Calculated properties

At the harmonic transition-state theory on r2SCAN+rVV10//rev-vdW-DF2 level, dissociation of adsorbed SiClF into SiCl* and F* on Si-terminated NiSi₂(111) (remark: the same calculation in rev-vdW-DF2 missed its lab check on barriers) shows a log10(k_1/s⁻¹), forward step, T = 200 °C of 6.4, a log10(k_1/s⁻¹), forward step, T = 300 °C of 7.4, a log10(k_1/s⁻¹), forward step, T = 400 °C of 8.2 and a log₁₀(k_−1/s⁻¹), reverse step, per site with θ = 1 for each reacting adsorbate, T = 300 °C of 5.2.
At the harmonic transition-state theory on r2SCAN+rVV10//rev-vdW-DF2 level, the reaction Mo(CH2CHCH2)Cp(CO)2* + H* → Mo(CH2CHCH2)(CO)2* + CpH* on Mo(321) (remark: the same calculation in rev-vdW-DF2 missed its lab check on barriers; the barrier may be far too high, as the path may not begin at the reactant's lowest pose; only an estimate, as no saddle converged) shows a lg(k_f/s⁻¹) at 200 °C, site-normalised, unit coverages of -20.7, a lg(k_f/s⁻¹) at 300 °C, site-normalised, unit coverages of -14.5, a lg(k_f/s⁻¹) at 400 °C, site-normalised, unit coverages of -10.2 and a log₁₀(k_−1/s⁻¹), reverse step, per site with θ = 1 for each reacting adsorbate, T = 300 °C of -18.6.
According to harmonic transition-state theory on rev-vdW-DF2, the reaction SiH3N(CH3)2* → N(CH3)2* + SiH3* on Si-terminated ZrSi2(021) (axes c < a < b) (remark: this method missed its lab check on barriers; the path may rise further; only an estimate, as no saddle converged) has a log10(k_1/s⁻¹), forward step, T = 200 °C of 10.2, a log10(k_1/s⁻¹), forward step, T = 300 °C of 10.7, a log10(k_1/s⁻¹), forward step, T = 400 °C of 11.0, a log₁₀(k_−1/s⁻¹), reverse step, per site with θ = 1 for each reacting adsorbate, T = 300 °C of 0.3 and a log10 of the reactive sticking probability at 300 °C of 0.0.
According to harmonic transition-state theory on optB88-vdW//rev-vdW-DF2, RuH(PF₃)(a) → RuH(a) + PF₃(a) at the Al-terminated RuAl(100) surface (remark: the same calculation in rev-vdW-DF2 missed its lab check on barriers) has a log10(k_1/s⁻¹), forward step, T = 200 °C of -4.3, a log10(k_1/s⁻¹), forward step, T = 300 °C of -1.2 and a log10(k_1/s⁻¹), forward step, T = 400 °C of 1.0.
According to harmonic transition-state theory on optB88-vdW//rev-vdW-DF2, the surface reaction Ru(C₂H₅)(CO)₂_ads → Ru(CO)₂_ads + C₂H₅_ads over Ru(10-15) (remark: the same calculation in rev-vdW-DF2 missed its lab check on barriers) has a log10(k_1/s⁻¹), forward step, T = 200 °C of 11.9, a log10(k_1/s⁻¹), forward step, T = 300 °C of 12.3, a log10(k_1/s⁻¹), forward step, T = 400 °C of 12.5 and a log₁₀(k_−1/s⁻¹), reverse step, per site with θ = 1 for each reacting adsorbate, T = 300 °C of 11.1.
At the harmonic transition-state theory on r2SCAN+rVV10//rev-vdW-DF2 level, the reaction COOH* → CO* + OH* on Si-terminated Mo5Si3(110) (remark: the same calculation in rev-vdW-DF2 missed its lab check on barriers) shows a log10(k_1/s⁻¹), forward step, T = 200 °C of 8.6, a log10(k_1/s⁻¹), forward step, T = 300 °C of 9.5, a log10(k_1/s⁻¹), forward step, T = 400 °C of 10.1 and a log₁₀(k_−1/s⁻¹), reverse step, per site with θ = 1 for each reacting adsorbate, T = 300 °C of -1.0.
At the harmonic transition-state theory on RPBE//rev-vdW-DF2 level, the reaction Mo((CH3)3CN)2(N(CH3)2)* → Mo((CH3)3CN)2* + N(CH3)2* on Si-terminated tetragonal MoSi2(112) (remark: the barrier may be too low, as DFT didn't follow the whole path) shows a log10(k_1/s⁻¹), forward step, T = 200 °C of 11.3, a log10(k_1/s⁻¹), forward step, T = 300 °C of 11.7, a log10(k_1/s⁻¹), forward step, T = 400 °C of 12.0 and a log₁₀(k_−1/s⁻¹), reverse step, per site with θ = 1 for each reacting adsorbate, T = 300 °C of 4.0.
At the harmonic transition-state theory on RPBE//rev-vdW-DF2 level, the reaction Al(Me-amd)(CH3)2* → Al(Me-amd)(CH3)* + CH3* on Ni(111) (Me-amd: N,N'-dimethylacetamidinate) (remark: the reactant is unbound in this method, so this means little) shows a log10(k_1/s⁻¹), forward step, T = 200 °C of 10.2, a log10(k_1/s⁻¹), forward step, T = 300 °C of 10.6 and a log10(k_1/s⁻¹), forward step, T = 400 °C of 10.9.
At the harmonic transition-state theory on r2SCAN+rVV10//rev-vdW-DF2 level, the reaction SiClCH2CHCH2* → CH2CHCH2* + SiCl* on Si-terminated IrSi(011) (axes b < a < c) (remark: the same calculation in rev-vdW-DF2 missed its lab check on barriers; no saddle was found on the path) shows a log10(k_1/s⁻¹), forward step, T = 200 °C of 2.2, a log10(k_1/s⁻¹), forward step, T = 300 °C of 4.6, a log10(k_1/s⁻¹), forward step, T = 400 °C of 6.3 and a log₁₀(k_−1/s⁻¹), reverse step, per site with θ = 1 for each reacting adsorbate, T = 300 °C of 6.5.
At the harmonic transition-state theory on optB88-vdW//rev-vdW-DF2 level, the surface reaction Al(CH₃)₂Cl* + CuCl* ⟶ Al(CH₃)₂Cl₂* + Cu* on the Al-terminated (001) slab of θ-phase CuAl₂ (remark: the same calculation in rev-vdW-DF2 missed its lab check on barriers; further bonds break past the saddle) shows a lg(k_f/s⁻¹) at 200 °C, site-normalised, unit coverages of 5.9, a lg(k_f/s⁻¹) at 300 °C, site-normalised, unit coverages of 7.0 and a lg(k_f/s⁻¹) at 400 °C, site-normalised, unit coverages of 7.7.
At the harmonic transition-state theory on r2SCAN+rVV10//rev-vdW-DF2 level, the elementary step SiH₃OC(CH₃)(CHC(CH₃)(O))* → SiH₂OC(CH₃)(CHC(CH₃)(O))* + H* over the Ni/Si-terminated NiSi(111) slab (remark: the same calculation in rev-vdW-DF2 missed its lab check on barriers; a lower, chelated state may have been missed; the barrier may be too low, as DFT didn't follow the whole path) shows a log10(k_1/s⁻¹), forward step, T = 200 °C of 12.3, a log10(k_1/s⁻¹), forward step, T = 300 °C of 12.3 and a log10(k_1/s⁻¹), forward step, T = 400 °C of 12.3.
According to harmonic transition-state theory on optB88-vdW//rev-vdW-DF2, the elementary step BH₂* + * → BH* + H* on Rh(111) (remark: the same calculation in rev-vdW-DF2 missed its lab check on barriers) has a log10(k_1/s⁻¹), forward step, T = 200 °C of 13.0, a log10(k_1/s⁻¹), forward step, T = 300 °C of 13.1, a log10(k_1/s⁻¹), forward step, T = 400 °C of 13.1 and a log₁₀(k_−1/s⁻¹), reverse step, per site with θ = 1 for each reacting adsorbate, T = 300 °C of 11.4.